| crystal | symmetry | system | method | remark | Griffith mode-I fracture toughness (lowest over the crack front's directions) [MPa m^0.5] | Griffith mode-I fracture toughness (highest over the crack front's directions) [MPa m^0.5] |
|---|---|---|---|---|---|---|
| Re | P63/mmc | cleavage on the (10-11) plane | DFT-r2SCAN | this method missed its lab check; in r2SCAN the structure is unstable, or nearly so, even before it's strained; leaves out plastic flow and lattice trapping | 1.86 | 1.93 |
| orthorhombic Mo₂C | Pbcn | (010) cleavage, Fe₂N-type ζ phase, a shortest and b longest axis | DFT-r2SCAN | this method missed its lab check; r2SCAN probably overstates the clean faces' magnetism; leaves out plastic flow and lattice trapping | 1.63 | 1.66 |
| cubic MgO | Fm3̄m | (111) cleavage | DFT-r2SCAN | this method missed its lab check; may depend on the slab's thickness; leaves out plastic flow and lattice trapping | 1.33 | 1.34 |
| cubic CdSe | F4̄3m | (111) cleavage | DFT-r2SCAN | this method missed its lab check; may depend on the slab's thickness; leaves out plastic flow and lattice trapping | 0.217 | 0.222 |